Crystal, Case, Theory, Remark, Ligand-uptake reaction energy [eV]
(10-14) surface of MnCl2, "reaction Mn(hfac)* + Cl* + Hhfac(g) → Mn(hfac)2* + HCl(g) at a top Mn atom (originally bonded to 5 Cl), lateral cell area of 1.58 nm²", r2SCAN+rVV10, not checked against measurements, -0.08